Calculated properties

According to DFT (r2SCAN), trigonal RbAgRuF6 (P312) has a m(Ru) of 1.19 μB and a m(F) of 0.06 μB. According to DFT (r2SCAN), monoclinic Hf2ZrFe2Pd2As4 (Pm) has a m(Zr) of -0.18 μB. At the r²SCAN+U level, Ca2MnIrO6 (P21/c) shows a m(Mn) of 3.35 μB and a m(Ir) of -0.75 μB. According to r²SCAN+U, monoclinic BaCoCr2O8 (C2/m) has a m(Co) of 2.59 μB and a m(Cr) of 0.05 μB. According to DFT (r2SCAN), tetragonal CrFeRh14 (P4/mmm) has a m(Cr) of 2.63 μB. At the DFT (r2SCAN) level, tetragonal V4Mn5Fe (P4/mmm) shows a m(Fe) of 3.03 μB. At the DFT (r2SCAN) level, hexagonal Cr5Si3B (P63/mcm) shows a m(Si) of -0.08 μB and a m(B) of -0.12 μB. According to DFT (r2SCAN), Nb2NiZn3 (P63/mmc) has a m(Nb) of 0.31 μB and a m(Ni) of 0.33 μB.